Calculated properties

formula & symmetry & system & method & remark & result \\
\hline
Si_Ru at the Σ5 (210)[001] STGB of CsCl-type RuAl & - & substituting on the most compressed Ru site, one solute atom per 1.19 nm² & r2SCAN & not checked against measurements & segregation energy relative to a substitutional site in bulk RuAl (negative = favorable segregation) 0.41 eV \\
sapphire (aluminum oxide) & - & O-site F neighboring Al-site Mg, charge -1, spin 1/2, about C1 symmetry, nucleus: Al with 5 O at 1.83 to 2.04 Å, with the most spin & r2SCAN on HSE06 geometries & this charge is never the stable one; the isotropic part lacks core polarization & a_iso(²⁷Al) 788 MHz; ²⁷Al dipolar hyperfine coupling b (A∥ = a_iso + 2b) 28.1 MHz \\
cubic boron nitride & - & antisite B on the N sublattice, charge -1, spin 1/2, about C3v symmetry, nucleus: N with 4 B at 1.56 Å, 5.18 Å from the atom with the most spin, mean of 3 alike & HSE06 & - & nitrogen-14 hyperfine interaction tensor eigenvalue closest to zero 0.80 MHz; ¹⁴N principal hyperfine coupling constant (middle by magnitude) 0.83 MHz; A(¹⁴N) principal value (largest in magnitude) 1.66 MHz; core spin-polarisation contribution to the ¹⁴N Fermi contact term -0.21 MHz \\
hydroxylated hexagonal La2O3(0001), with 10.0 OH per nm² & - & reaction O-H* + O-Ta(NtBu)(NEt2)2* → (O)2Ta(NtBu)(NEt2)* + HNEt2 (later ligand exchange; following O-H* + Ta(NtBu)(NEt2)3 → O-Ta(NtBu)(NEt2)2* + HNEt2; the grafted Ta is bonded to one O and one OH of the surface), 1.20 nm² cell & ωB97M-V//r2SCAN+rVV10 & r2SCAN+rVV10 missed its lab check on barriers; may be largely strain; other bonds change too & activation barrier 0.51 eV; reverse activation energy from the adsorbed products 0.33 eV \\
amorphous Ga-Zn oxide (Ga:Zn = 1:1) & - & Ga atom (bonded to 4 O; 3.08 Å from the defect) at an O vacancy holding two H (charge 0; as two H on metals; the missing O was bonded to 2 Ga and 1 Zn; nearest metals Ga at 1.7 Å, Ga at 2.9 Å, Ga at 3.1 Å, Zn at 3.6 Å and Ga at 3.7 Å) & LAK on r2SCAN geometries & such values missed their lab check; a learned potential made the glass; includes a lasting rearrangement of the glass & ⁷¹Ga C_Q -15.4 MHz \\
Si(100)-(2×1) with one OH and one H coadsorbed on each dimer in a non-alternating arrangement along the row & - & reacted Al(NMe2)3 (turned into C6H19AlN3 (with H from the slab, on O)), coverage 0.85 per nm² & r2SCAN on r2SCAN+rVV10 geometries & the surface is metastable, as it has a lower form; other products may be lower & adsorbate-induced vacuum level shift relative to the adsorbate-free surface -0.82 eV \\
hexagonal zirconium diboride & P6/mmm, no. 191 & Hf diffusing by the vacancy mechanism, on Zr's site, paired with a vacancy of Zr & optB86b-vdW on r2SCAN geometries & the same calculation in r2SCAN missed its lab check; may not be converged with the cell's size & activation energy of diffusion at a fixed vacancy concentration 6.12 eV \\
amorphous SiO2 surface with a coverage of 4.1 OH/nm² & - & etch step (*O)SiCl3 + HCl(g) → *OH + SiCl4(g) (HCl breaking the last Si-O back bond; once the site has reacted with 2 HCl), at the Si that starts bonded to O at 1.61, Cl at 2.01, Cl at 2.03 and Cl at 2.04 Å, whose 1.61 Å bond breaks, 1.45 nm² cell & r2SCAN+rVV10 & one patch of a glass that a learned potential made; one site of one small amorphous model; the surface is metastable, as it has a lower form & change in perpendicular dipole moment per cell from the starting surface to the end of the step (positive towards the vacuum, any evolved gas removed) 0.06 e Å \\
ZrO2 in space group Pca2₁ (No. 29) & - & clamped to the polar phase's (101) plane at -2% biaxial strain, in its own lowest orientation & r2SCAN+rVV10 & - & V per cation 33.14 Å³; average in-plane normal stress, (σ1 + σ2)/2, tension positive -8.1 GPa \\
monoclinic HfO2 (-111) surface after fluorination (18.3 × 10¹⁴ F atoms/cm²) & - & surface Hf atom (bonded to 4 F and 4 O; 2.2 Å below the adsorbate-free surface's top heavy atom) beside intact adsorbed SiH2(NHtBu)2, coverage 0.76 per nm² & r2SCAN ΔSCF on r2SCAN+rVV10 geometries & its lab check passed, but had no case like this; the surface is metastable, as it has a lower form; its calibration, in a metal, may not carry over; a bond of the surface opens; less sure, as electrons probably drifted into a level that the hole pulls down; less sure for a transition metal in a compound & Hf 4f7/2 core-level binding energy (CLBE, from the surface's pre-adsorption vacuum level, aligned to one measured peak) 24.70 eV \\
a free-standing (001) film of 6 cation layers cut from monoclinic (P21/c) ZrO2 & - & 2×1 cell, bare, doped with 2 Sm for Zr and 1 O vacancy per 54 Å² cell, dopants in the second cation layer & one-shot HSE06 on r2SCAN+rVV10 orbitals and geometries & not checked against measurements; includes a lasting rearrangement of the host & E_sol(Sm), bixbyite Sm2O3 consumed, monoclinic ZrO2 released -0.199 eV per Sm \\
wurtzite AlN & P63mc & S on N's site next to a vacancy of N, charge -1, spin 1/2, about C1 symmetry & PBEsol on HSE06 geometries & - & total spin population on the Al atoms 0.70 electrons; total spin population on the N atoms 0.28 electrons; total spin population on the S atoms 0.01 electrons \\
amorphous phase of In-Ga-Zn-O with 1:2:1 cation stoichiometry & - & Zn atom (bonded to 5 O; to 4 O without the defect; 2.87 Å from the defect) at interstitial H (charge +1; as a hydroxyl; nearest metals Ga at 2.4 Å, Ga at 2.5 Å, Zn at 2.9 Å, In at 3.1 Å and Ga at 3.2 Å) & r2SCAN & such values missed their lab check; a learned potential made the glass & QCC C_Q for Zn-67 16.0 MHz; EFG asymmetry parameter η 0.81 \\
otherwise clean AlSb(110) surface & - & reaction H2(g) + Cl* → H* + HCl(g) (exchange with a surface group; the molecule's H atom bonds to the surface group's Cl atom, and the rest of the molecule stays on the surface) at a surface Al atom, a neighbouring Sb bears H, 1.61 nm² cell & transition-state theory on r2SCAN+rVV10 & not checked against measurements & log10 of the rate in s⁻¹ per unoccupied site for gas-phase reactant at 1 Torr crossing the barrier at 400 °C -8.7; log10 of the rate in s⁻¹ per unoccupied site for gas-phase reactant at 1 Torr crossing the barrier at 550 °C -6.4; log10 of the rate in s⁻¹ per unoccupied site for gas-phase reactant at 1 Torr crossing the barrier at 700 °C -4.8 \\
pristine Mo(110) & - & band of the Co-C stretch of CH bonded to two C and Co (one mode per cell) at the reacting site after the step CoCp(CO)2 → Co(C5H5)(CO)* + CO*, 1.1 nm² cell & r2SCAN+rVV10 & the product may have lower forms & mean length of the bonds involved in the stretch 2.081 Å; Cartesian spring constant between the bonded atoms along the internuclear axis 4.7 eV/Å²; share of the assigned vibration in the band 64 % \\
surface-fluorinated β-Ga2O3(010), 11.6 F nm⁻² & - & ligand transfer F* + AlCl(CH3)2 → CH3* + AlFCl(CH3), which hands CH3 to a top Ga atom (originally bonded to 3 F and 2 O; already with 2 CH3 in place of as many F; already 2.8 Å from its original site), 1.37 nm² cell & RPBE//r2SCAN+rVV10 & not checked against measurements; the surface is metastable, as it has a lower form & energy of adsorption before the reaction step (negative if bound) -0.05 eV \\